| Formula | Functional | Remark | Mean Bader charge of In [e] | Mean Bader charge of Mg [e] | Mean Bader charge of Zn [e] | Mean Bader charge of O [e] |
|---|---|---|---|---|---|---|
| amorphous In-Mg-Zn-O (In:Mg:Zn = 3:1:2) | DFT (r2SCAN) | a learned potential made the glass; not checked against measurements | 1.91 | 1.75 | 1.28 | -1.34 |